Calculated properties

the aqueous reaction SiCl4 + H2O → HCl + SiCl3(OH), undissociated molecules at 1 mol/L in pure water, no explicit solvent by PBE0-D3(BJ)/SMD//B3LYP-D4 (remark: checked against only a few measurements) => Gibbs free energy change for the reaction at 25 °C -20.6 kJ/mol
solution-phase reaction HF + SiH(OH)2(GeH3) → SiF(OH)2(GeH3) + H2 (solvent: water), undissociated molecules at 1 mol/L in pure water, no explicit solvent by PBE0-D3(BJ)/SMD//B3LYP-D4 (remark: checked against only a few measurements; the continuum hydrates HF too weakly) => Gibbs free energy change for the reaction at 25 °C -116.8 kJ/mol
aqueous reaction Si(OH)3(CH=CH2) + H2O → CH2(=CH2) + Si(OH)4, undissociated molecules at 1 mol/L in pure water, no explicit solvent by DLPNO-CCSD(T)/CBS//B3LYP-D4 plus ωB97M-V/SMD solvation (remark: checked against only a few measurements) => Gibbs free energy change for the reaction at 25 °C -103.4 kJ/mol
solution-phase reaction H2O + Si(OH)(NHSiH3)3 → SiH3(NH2) + Si(OH)2(NHSiH3)2 (solvent: water), undissociated molecules at 1 mol/L in pure water, no explicit solvent by PBE0-D3(BJ)/SMD//B3LYP-D4 (remark: checked against only a few measurements) => Gibbs free energy change for the reaction at 25 °C -31.5 kJ/mol
reaction producing Ga(OH)2(NH2)(H2O) plus Ga(OH)3(H2O) from Ga(OH)2(NHGa(OH)2(H2O))(H2O) and H2O in aqueous medium, undissociated molecules at 1 mol/L in pure water, no explicit solvent by r2SCAN-D4/SMD//B3LYP-D4 (remark: checked against only a few measurements) => Gibbs free energy change for the reaction at 25 °C -8.3 kJ/mol
the aqueous reaction HCl + Ge(OH)2(OGeH3)2 → GeH3(OH) + GeCl(OH)2(OGeH3), undissociated molecules at 1 mol/L in pure water, no explicit solvent by DLPNO-CCSD(T)/CBS//B3LYP-D4 plus ωB97M-V/SMD solvation (remark: checked against only a few measurements) => Gibbs free energy change for the reaction at 25 °C -28.2 kJ/mol
the aqueous reaction S(O)2(OH)(OOH) + SiH2(SiH3)2 → H2SO4 + SiH2(SiH3)(OSiH3), undissociated molecules at 1 mol/L in pure water, no explicit solvent by PBE0-D3(BJ)/SMD//B3LYP-D4 (remark: checked against only a few measurements) => Gibbs free energy change for the reaction at 25 °C -485.3 kJ/mol
aqueous reaction H3PO4 + [BF(OH)2(OSiH3)]⁻ → [P(O)(OH)2(OBF(OH)2)]⁻ + SiH3(OH), undissociated molecules at 1 mol/L in pure water, no explicit solvent by PBE0-D3(BJ)/SMD//B3LYP-D4 (remark: checked against only a few measurements) => Gibbs free energy change for the reaction at 25 °C -35.4 kJ/mol
solution-phase reaction HF + GeH2(OH)(GeH3) → GeH4 + GeH2F(OH) (solvent: water), undissociated molecules at 1 mol/L in pure water, no explicit solvent by r2SCAN-D4/SMD//B3LYP-D4 (remark: checked against only a few measurements; the continuum hydrates HF too weakly) => Gibbs free energy change for the reaction at 25 °C -49.8 kJ/mol
solution-phase reaction Br2 + Si(OH)(SiH3)3 → SiBr(OH)(SiH3)2 + SiH3Br (solvent: water), undissociated molecules at 1 mol/L in pure water, no explicit solvent by DLPNO-CCSD(T)/CBS//B3LYP-D4 plus ωB97M-V/SMD solvation (remark: checked against only a few measurements) => Gibbs free energy change for the reaction at 25 °C -289.1 kJ/mol
solution-phase reaction HF + Si(OH)(AsH2)(SiH3)2 → SiF(OH)(AsH2)(SiH3) + SiH4 (solvent: water), undissociated molecules at 1 mol/L in pure water, no explicit solvent by PBE0-D3(BJ)/SMD//B3LYP-D4 (remark: checked against only a few measurements; the continuum hydrates HF too weakly) => Gibbs free energy change for the reaction at 25 °C -115.4 kJ/mol
solution-phase reaction S(O)2(OH)(OOH) + Ge(OH)2(SiH3)2 → H2SO4 + Ge(OH)2(SiH3)(OSiH3) (solvent: water), undissociated molecules at 1 mol/L in pure water, no explicit solvent by LC-ωPBE-D3(BJ)/SMD//B3LYP-D4 (remark: checked against only a few measurements) => Gibbs free energy change for the reaction at 25 °C -475.3 kJ/mol
the aqueous reaction HF + GeH(SiH3)3 → GeHF(SiH3)2 + SiH4, undissociated molecules at 1 mol/L in pure water, no explicit solvent by ωB97M-V/C-PCM//B3LYP-D4 (remark: checked against only a few measurements) => Gibbs free energy change for the reaction at 25 °C -24.1 kJ/mol
aqueous reaction H7F2N3Si3 (SMILES F[Si]1(F)N[SiH2]N[SiH2]N1) + H2O → SiF2(OH)(NHSiH2NHSiH2NH2), undissociated molecules at 1 mol/L in pure water, no explicit solvent by PBE0-D3(BJ)/SMD//B3LYP-D4 (remark: checked against only a few measurements) => Gibbs free energy change for the reaction at 25 °C -31.9 kJ/mol
solution-phase reaction H2O + SiH3(GeH3) → GeH3(OH) + SiH4 (solvent: water), undissociated molecules at 1 mol/L in pure water, no explicit solvent by DLPNO-CCSD(T)/CBS//B3LYP-D4 plus ωB97M-V/SMD solvation (remark: checked against only a few measurements) => Gibbs free energy change for the reaction at 25 °C -4.5 kJ/mol
reaction of H2SO4 with Si(OH)4 in aqueous solution to form H2O and Si(OH)3(OS(O)2(OH)), undissociated molecules at 1 mol/L in pure water, no explicit solvent by DLPNO-CCSD(T)/CBS//B3LYP-D4 plus ωB97M-V/SMD solvation (remark: checked against only a few measurements) => Gibbs free energy change for the reaction at 25 °C 13.0 kJ/mol
aqueous reaction H2O + [GeF6]²⁻ → HF + [GeF5(OH)]²⁻, undissociated molecules at 1 mol/L in pure water, no explicit solvent by LC-ωPBE-D3(BJ)/SMD//B3LYP-D4 (remark: checked against only a few measurements; the continuum hydrates HF too weakly; continuum solvation is poor at so high a charge) => Gibbs free energy change for the reaction at 25 °C 55.6 kJ/mol
aqueous reaction CH3C(O)OOH + H16OSi10 (SMILES O[SiH]1[SiH]2[SiH2][SiH]3[SiH2][SiH]([SiH2]2)[SiH2][SiH]1[SiH2]3) → CH3COOH + H16O2Si10 (SMILES O[SiH]1O[SiH]2[SiH2][SiH]3[SiH2][SiH]([SiH2]2)[SiH2][SiH]1[SiH2]3), undissociated molecules at 1 mol/L in pure water, no explicit solvent by ωB97M-V/C-PCM//B3LYP-D4 (remark: checked against only a few measurements) => Gibbs free energy change for the reaction at 25 °C -502.8 kJ/mol
solution-phase reaction HCl + SiF(NHSiH3)3 → SiFCl(NHSiH3)2 + SiH3(NH2) (solvent: water), undissociated molecules at 1 mol/L in pure water, no explicit solvent by PBE0-D3(BJ)/SMD//B3LYP-D4 (remark: checked against only a few measurements) => Gibbs free energy change for the reaction at 25 °C -23.7 kJ/mol
solution-phase reaction CH3C(O)OOH + SiF3(SnH3) → CH3COOH + SiF3(OSnH3) (solvent: water), undissociated molecules at 1 mol/L in pure water, no explicit solvent by LC-ωPBE-D3(BJ)/SMD//B3LYP-D4 (remark: checked against only a few measurements) => Gibbs free energy change for the reaction at 25 °C -473.0 kJ/mol
aqueous reaction H2O + Sc(OH)2(OSc(OH)2(H2O))(H2O) → Sc(OH)3(H2O) + Sc(OH)3(H2O), undissociated molecules at 1 mol/L in pure water, no explicit solvent by ωB97M-V/C-PCM//B3LYP-D4 (remark: checked against only a few measurements) => Gibbs free energy change for the reaction at 25 °C 41.1 kJ/mol
the aqueous reaction HF + GeH3(OH) → H2O + GeH3F, undissociated molecules at 1 mol/L in pure water, no explicit solvent by ωB97M-V/C-PCM//B3LYP-D4 (remark: checked against only a few measurements) => Gibbs free energy change for the reaction at 25 °C -27.9 kJ/mol
formation of [Al(OH)4]⁻ and NH3 from [Al(OH)3(NH2)]⁻ and H2O in aqueous solution, undissociated molecules at 1 mol/L in pure water, no explicit solvent by ωB97M-V/C-PCM//B3LYP-D4 (remark: checked against only a few measurements) => Gibbs free energy change for the reaction at 25 °C -75.5 kJ/mol
solution-phase reaction CH3C(O)OOH + Si(OH)2(SiH3)2 → CH3COOH + Si(OH)2(SiH3)(OSiH3) (solvent: water), undissociated molecules at 1 mol/L in pure water, no explicit solvent by ωB97M-V/SMD//B3LYP-D4 (remark: checked against only a few measurements) => Gibbs free energy change for the reaction at 25 °C -549.5 kJ/mol, electronic energy of reaction -555.9 kJ/mol